Calculated properties

Task: estimate the vdW-DF-cx result for a substitutional N impurity at the O site (next to 3 Mg and 3 Zn) in MgZn₃O₄ (P2₁/m) (1/16 substitution).
Answer: total magnetic moment per cell 1 μ_B and largest local spin magnetic moment μ_spin 0.475 μ_B

Q: What does GGA-PBEsol give for V substituting for Si (site 2 of 3) in open-framework Si (Si24) (Cmcm) (1 in 36)?
A: The total magnetic moment per cell is 1 μ_B and the largest local spin magnetic moment μ_spin is 1.040 μ_B.

Task: estimate the mBEEF result for Bi substituting for Hg in stannite Cu2HgSiTe4 (I-42m) (1 in 5).
Answer: total magnetic moment per cell 0.946 μ_B and largest local spin magnetic moment μ_spin 0.201 μ_B

Q: What does GGA-PBEsol give for a substitutional Te impurity at the I site in Zn₂NI (Pnma) (1/8 substitution)?
A: The total magnetic moment per cell is 1 μ_B and the largest local spin magnetic moment μ_spin is 0.348 μ_B.

Q: What does r²SCAN give for Ge substituting for P in Mg2BiPO6 (Cmcm) (1 in 4)?
A: The total magnetic moment per cell is 1 μ_B and the largest local spin magnetic moment μ_spin is 0.629 μ_B.

Q: What does LDA give for a substitutional Cr impurity at the Sn site in kesterite copper zinc tin selenide (I4̄) (20% Cr substitution) (remark: doubtful: the run may have ended in a false, metastable or unconverged electronic or spin state)?
A: The total magnetic moment per cell is 0.000 μ_B and the largest local spin magnetic moment μ_spin is 0.000 μ_B.

Task: estimate the LDA result for a substitutional Ba impurity at the K site (next to 4 F and 2 H) in K₂HF (P4/mmm) (1/16 substitution) (remark: doubtful: the moment doesn't fit the electron count, so bands are partly filled on this k-mesh).
Answer: total magnetic moment per cell 0.695 μ_B and largest local spin magnetic moment μ_spin 0.041 μ_B

Task: estimate the PBEsol+SOC result for a substitutional Bi impurity at the Se site (site 2 of 2) in RbKLi₂Se₂ (P4mm) (1/8 substitution).
Answer: total magnetic moment per cell 0.933 μ_B, largest local spin magnetic moment μ_spin 0.269 μ_B and magnitude of the largest atomic orbital magnetic moment 0.234 μ_B